Calculated properties

Task: estimate the HSE06 ΔSCF on r2SCAN+rVV10 geometries result for a C atom (bonded to 3 H and C; one of 2 alike) of intact adsorbed iPrOH on a-Al$_{2}$O$_{3}$ with OH coverage of 7.2 nm⁻² (0.90 nm⁻² coverage) (remark: one small patch, and a learned potential made the glass; the surface is metastable, as it has a lower form).
Answer: core-level C 1s binding energy (from the vacuum level of the adsorbate-free surface, calibrated to one measured line) 290.74 eV

Task: estimate the TASK on r2SCAN geometries result for the P63mc phase of GaN incorporating 1.2×10²¹ Be atoms per cm³ in place of 2.78% of its Ga atoms (periodically repeated neutral dopants, lattice constants fixed at the undoped r2SCAN values, no SOC) (remark: the same calculation in HSE06 missed its lab check).
Answer: optical effective mass along c (undoped host with as many holes in rigid bands) 1.40 m_e and optical effective mass perpendicular to c (undoped host with as many holes in rigid bands) 1.39 m_e

Q: What does PBEsol on r2SCAN+rVV10 geometries give for anatase TiO$_{2}$ co-doped with 1 Bi on Ti and 1 F on O sites per 8 formula units (lowest in energy of the configurations sampled, Cm structure relaxed to zero stress, undistorted anatase axes a ≤ b) (remark: not checked against measurements; functionals give different space groups)?
A: The mean Born effective charge of Ti along a is 6.05 e, the mean Born effective charge of Ti along b is 6.49 e, the mean Born effective charge of Ti along c is 5.65 e, the mean Born effective charge of Bi along a is 4.01 e, the mean Born effective charge of Bi along b is 4.89 e and the mean Born effective charge of Bi along c is 5.13 e.

Task: estimate the RPBE//rev-vdW-DF2 result for the reaction Mo((CH3)3CN)2(N(CH3)2)(NH2)* → Mo((CH3)3CN)2(N(CH3)2)* + NH2* on Mo/N-terminated β-Mo2N(001) (remark: this method puts whole depositions too far uphill; the program warned about an electronic state).
Answer: reaction energy (each species adsorbed separately) 0.41 eV

Q: What does optB88-vdW//rev-vdW-DF2 give for the reaction Ru(C2H5)Cp(CO)2(g) + 2 CH3CH(CH3)OH(g) → Ru(s) + 2 CH3C(CH2)OH(g) + 7/2 C2H4(g) + 2 CO(g) (remark: this method missed its lab check, putting depositions too far uphill)?
A: The electronic reaction energy is 4.80 eV, the reaction free energy with each gas at 1 bar (200 °C) is 1.00 eV, the reaction free energy with each gas at 1 bar (300 °C) is 0.29 eV and the reaction free energy with each gas at 1 bar (400 °C) is -0.42 eV.

Q: What does CCSD(T)//ωB97X-D3(BJ) give for the gas-phase dissociative electron attachment e⁻ + TiF2(NMe2) → TiF2 + NMe2⁻ (remark: not checked against measurements)?
A: The thermochemical threshold energy at 0 K is 3.40 eV.

Task: estimate the transition-state theory on HSE06-D3(BJ)//r2SCAN+rVV10 result for the reaction AlCl2* → AlCl* + Cl* (decomposition of an adsorbed fragment; the group's Cl moves to a surface Si atom that is two bonds from its site, and its Al atom bonds to a surface Si atom that is three or more bonds from its site) at the two atoms of one dimer (Si-AlCl2 and Si-Cl) on Si(001)-(2×1) with no spectator adsorbates around the reaction site (2.36 nm² surface cell) (remark: r2SCAN+rVV10 missed its lab check on barriers; the saddle may be that of another motion; the surface rearranged as it relaxed).
Answer: log10 of the rate constant of crossing the barrier in s⁻¹ (from an intermediate, 400 °C) 10.6, log10 of the rate constant of crossing the barrier in s⁻¹ (from an intermediate, 600 °C) 11.1, log10 of the rate constant of crossing the barrier in s⁻¹ (from an intermediate, 800 °C) 11.4 and log10 of the rate constant of crossing the barrier in s⁻¹ (from an intermediate, 1000 °C) 11.7

Task: estimate the HISS result for N on O's site in amorphous InGaZnO4 (cooled at 270 K/ps) (at an O site originally bonded to Ga at 1.83 Å, Zn at 2.02 Å, In at 2.14 Å, In at 2.21 Å) (remark: a learned potential made the glass; not checked against measurements, and a related check on crystals missed; one site in one model).
Answer: transition level below conduction band (+1/-1) 1.69 eV and transition level above valence band (+1/-1) 1.88 eV

Task: estimate the rev-vdW-DF2 result for Cp adsorbed on Rh(211).
Answer: shortest bond from adsorbate C to surface Rh 2.17 Å and longest C-C bond length within the adsorbate 1.48 Å

Q: What does r2SCAN-D4//ωB97X-D3(BJ) give for the gas-phase dissociative ionization e⁻ + Si(NH2)(NMe2) → Si(NMe2)⁺ + NH2 + 2 e⁻ (remark: not checked against measurements)?
A: The thermochemical threshold energy at 0 K is 10.56 eV.

Q: What does r2SCAN+rVV10 give for the reaction O-H* + Hf(NMe2)4 → O-Hf(NMe2)3* + HNMe2 (Hf(NMe2)4 = tetrakis(dimethylamido)hafnium) at a full inhibitor layer of iodoethane (bound by EtI → C2H5* + I*; 1.7 per nm²) on amorphous HfO$_{2}$ with 6.7×10¹⁴ OH/cm² (1.19 nm² supercell) (remark: not checked against measurements; one patch of a glass that a learned potential made; other bonds change too)?
A: The transition-state energy (relative to the separated reactants) is -1.67 eV, the shift of the transition-state energy by the inhibitor (inhibited less uninhibited surface, each at its best site) is 0.38 eV, the reaction energy (from the separated reactants to the adsorbed products) is -2.43 eV and the reaction energy (from the separated reactants to the separated products) is -1.30 eV.

Task: estimate the r²SCAN result for an O atom (neighbours Ga at 2.07 Å (which has 5 O), In at 2.19 Å (5 O), In at 2.24 Å (6 O), In at 2.57 Å (6 O); 1.59 Å from the defect) at an O vacancy (charge +1; the missing O was bonded to 1 In and 2 Ga; nearest metals Ga at 1.7 Å, In at 1.9 Å, Ga at 2.3 Å, In at 2.7 Å and Ga at 3.5 Å) in amorphous In-Ga oxide (In:Ga = 1:2) (remark: not checked against measurements; a learned potential made the glass; this form is never the stable one in HSE06).
Answer: isotropic ¹⁷O hyperfine coupling -107 MHz, principal ¹⁷O hyperfine value (smallest in size) -93.0 MHz, principal ¹⁷O hyperfine value (middle in size) -95.0 MHz and principal ¹⁷O hyperfine value (largest in size) -132 MHz

Q: What does PBE0-D3(BJ) give for gaseous GaH3(OMe2)?
A: The dipole moment is 3.95 D, the HOMO energy is -7.64 eV, the calculated HOMO-LUMO gap is 7.26 eV, the zero-point energy is 269.0 kJ/mol, the standard entropy at 298 K is 353 J/(mol K) and the harmonic wavenumber of the strongest infrared band is 755 cm-1.

Task: estimate the r2SCAN + a wind-force scattering model result for a single Si self-diffusion hop by the vacancy mechanism in W$_{5}$Si$_{3}$ in No. 140 (intra-sublattice jump on Si 4a, d = 2.47 Å, fractional Δr = (0, 0, -0.5)) (remark: this method missed its lab check; its sign is often wrong in transition metals).
Answer: electron-wind coefficient K, the wind's effective charge times the resistivity (negative if pushed along the electron flow) (current along the jump) 27 μΩ cm

Task: estimate the ωB97M-V//ωB97X-D3(BJ) result for gaseous GeH(vinyl) (name: hydrido(vinyl)germanium).
Answer: Ge 4p share of the orbital emptied by vertical ionization 52 %, Ge 4s share of the orbital emptied by vertical ionization 21 %, H 1s share of the orbital emptied by vertical ionization 13 %, C 2p share of the orbital emptied by vertical ionization 10 % and root-mean-square radius of the orbital emptied by vertical ionization 1.7 Å

Task: estimate the B2GP-PLYP-D3(BJ)//ωB97X-D3(BJ) result for the gas-phase dissociation 4-NCC6H4NH2 → C7H4N (SMILES N#Cc1cc[c]cc1) + NH2 (parent molecule: 4-aminobenzonitrile) (remark: not checked against measurements).
Answer: bond dissociation energy at 0 K 4.53 eV

Q: What does RPBE on r2SCAN geometries give for K-for-Ta substitution in amorphous TaN (site average) (remark: not checked against measurements; a learned potential made the glass)?
A: The substitution energy (against bulk K and bulk Ta) is 3.41 eV.

Task: estimate the optB88-vdW//r2SCAN+rVV10 result for the reaction MoOCl4 → MoOCl3* + Cl* at a full inhibitor layer of butanal (bound by butanal → C4H7O* + ½ H2; 5.9 per nm²) on bare Mo(110) (1.54 nm² cell) (remark: not checked against measurements; an unconfirmed saddle; the adsorbed precursor is ionized, so this holds only at about one per cell; the inhibitors move aside, over an unknown barrier).
Answer: activation barrier (from the adsorbed state) 2.01 eV

Task: estimate the RPBE on rev-vdW-DF2 geometries result for lone Na atom on a substrate-free pristine 1H-TaS$_{2}$ single layer (remark: the same calculation in r2SCAN+rVV10 missed its lab check).
Answer: binding energy (at its deepest site, against the free atom, positive if bound) 2.70 eV and energy relative to the free atom (at the transition state for passing through) 2.89 eV

Task: estimate the transition-state theory on ωB97M-V//r2SCAN+rVV10 result for the reaction O-H* + Zr(NMe2)4 → O-Zr(NMe2)3* + HNMe2 (Zr(NMe2)4 = tetrakis(dimethylamido)zirconium) at a full inhibitor layer of (dimethylamino)trimethylsilane (bound by SiMe3(NMe2) + H* → SiC3H9* + C2H7N; 3.0 per nm²), less one molecule per cell, on hydroxylated m-ZrO$_{2}$($\bar{1}$11) with 4.5 bridging OH/nm² (supercell area 1.33 nm², p$_{gas}$ = 10 Pa) (remark: not checked against measurements; a higher saddle may lie on the way; an unconfirmed saddle; with estimated vibrations).
Answer: Arrhenius activation energy of the reaction from the adsorbed state (250 °C) 0.57 eV, log10 of the rate constant of the reaction from the adsorbed state in s⁻¹ (250 °C) 7.5, log10 of the reverse rate constant in s⁻¹ (250 °C) 4.5 and log10 of the reaction probability per collision (250 °C) -2.3

Task: estimate the a mean-field microkinetic model on rev-vdW-DF2 (worse than guessing on published processes) result for thermal ALD of RhSi on Si-terminated MnP-type RhSi(011) (axes b < a < c) from [RhCl(PF3)2]2, then SiH4, then H2 (doses: 10 Pa for 2 s then 100 Pa for 10 s then 100 Pa for 10 s, with 5 s purges) (remark: this model missed its lab check; growth from the precursor alone may be false; some by-products' volatility is assumed; saturation is unsure, as dense layers rebuild the surface; no growth of RhSi; that may be false, as this functional puts deposition too far uphill).
Answer: net Rh growth per cycle (100 °C) 0.00 atoms/nm², net Si growth per cycle (100 °C) 0.00 atoms/nm², net Rh growth per cycle (200 °C) 0.071 atoms/nm² and net Si growth per cycle (200 °C) 0.095 atoms/nm²

Task: estimate the HSE06-D3(BJ)//r2SCAN+rVV10 result for the etch step (*N)2(*NH)Ge(NH2) + HF(g) → (*N)2(*NH)GeF + NH3(g) (HF replacing NH2; Ge in place of the reacting Si atom) on NH$_{2}$/NH-terminated β-Si$_{3}$N$_{4}$(0001) (6.0 NH$_{2}$/nm², 6.0 NH/nm²) (1.50 nm² surface cell).
Answer: calculated gap of the thin slab with its surface states (before the step) 4.15 eV, highest occupied level of the slab (before the step, relative to vacuum) -4.89 eV, lowest unoccupied level of the slab (before the step, relative to vacuum) -0.75 eV, calculated gap of the thin slab with its surface states (after the step, with any gaseous product gone) 4.39 eV, highest occupied level of the slab (after the step, with any gaseous product gone, relative to vacuum) -5.09 eV and lowest unoccupied level of the slab (after the step, with any gaseous product gone, relative to vacuum) -0.70 eV

Q: What does r²SCAN give for the substitutional Si-F pair (both on Cu sites) in Cu in No. 225 (108-site supercell, 3.08 Å apart, on lattice sites 2.53 Å apart, sharing no host neighbours)?
A: The shortest F-Cu distance is 2.13 Å and the displacement of F off the lattice site is 0.51 Å.

Q: What does PBEsol + Kubo-Greenwood give for random substitution of nitrogen by hydrogen in W$_{2}$N in No. 141 (concentration 36% on the nitrogen sublattice, 12.0 per 100 sites overall, frozen ions, orientationally averaged) (remark: not checked against measurements)?
A: The residual resistivity is 78.6 μΩ cm and the residual resistivity per defect concentration is 6.6 μΩ cm per % of sites.

Task: estimate the PBEsol result for rutile TiO2 with 1 N for O and 1 interstitial H in 16 formula units (lowest arrangement found, stress-free, space group Cm, the ideal rutile cell's axes a ≤ b, single domain at 0 K and fixed strain) (remark: the same calculation in r2SCAN+rVV10 missed its lab check; the rutile cell can't hold a distortion that may lower it; the cell is polar, so this may be a frozen ferroelectric's response; undoped rutile TiO2 comes out much too soft).
Answer: mean static permittivity 307, static permittivity along a 198, static permittivity along b 231 and static permittivity along c 492

Task: estimate the r2SCAN on HSE06 geometries result for Cu on Si's site in alpha-quartz SiO2 in P3221 (charge -2, spin 1/2, about C2 symmetry, nucleus: Si with 4 O at 1.55 to 1.65 Å, 3.12 Å from the atom with the most spin, mean of 2 alike).
Answer: net spin on the atom (in its Voronoi cell) 0.003 electrons

Q: What does transition-state theory on r2SCAN-D4//ωB97M-V give for the gas-phase reaction W(NtBu)2(OtBu)2 → W(NtBu)2(OH)(OtBu) + Me2C=CH2 (remark: not checked against measurements)?
A: The log10 of the high-pressure rate constant in s⁻¹ (200 °C) is -7.4, the log10 of the high-pressure rate constant in s⁻¹ (300 °C) is -3.6 and the log10 of the high-pressure rate constant in s⁻¹ (400 °C) is -0.9.

Task: estimate the HSE06 ΔSCF on r2SCAN geometries result for an O atom (neighbours Ga at 1.86 Å (which has 5 O), In at 2.24 Å (5 O), In at 2.26 Å (5 O), In at 2.36 Å (6 O); 2.53 Å from the defect) at an O vacancy holding one H (charge +1; as H on metal; the missing O was bonded to 1 In and 2 Ga; nearest metals Ga at 1.9 Å, In at 2.0 Å, Ga at 2.9 Å, In at 3.1 Å and Zn at 3.3 Å) in amorphous In-Ga-Zn oxide (In:Ga:Zn = 1:2:1) (remark: not checked against measurements; a learned potential made the glass; includes a lasting rearrangement of the glass; without the cell's charged background, about 0.2 eV higher per unit of positive charge).
Answer: core-level O 1s binding-energy shift (relative to its element's mean in the defect-free film) -0.12 eV

Q: What does ωB97X-D3(BJ) give for gaseous InBrI (name: bromoiodoindium)?
A: The zero-point energy is 0.032 eV.

Q: What does ωB97M-V//ωB97X-D3(BJ) give for the neutral loss of Cl from rearranged gaseous CClI$_{3}$⁺ yielding the fragment ion CI$_{3}$⁺ (remark: not checked against measurements)?
A: The dissociation energy at 0 K is 1.28 eV.

Task: estimate the r2SCAN on HSE06 geometries result for interstitial nitrogen in bixbyite In$_{2}$O$_{3}$ in No. 206 (charge +1, spin 1, about C1 symmetry, nucleus: N with 1 O at 1.25 Å and 3 In at 2.25 to 2.42 Å, part of the defect and with the most spin).
Answer: quadrupole coupling eQVzz/h of ¹⁴N 2.05 MHz and net spin on the atom (in its Voronoi cell) 1.101 electrons

Task: estimate the r²SCAN result for a silicon-site vacancy in YSi in No. 63 (remark: not checked against measurements; uses lower magnetic states in which it wasn't relaxed).
Answer: migration volume (along c) -0.3 Å³, Vineyard attempt frequency (along c) 27 THz and magnitude of the saddle's imaginary frequency (along c) 4.7 THz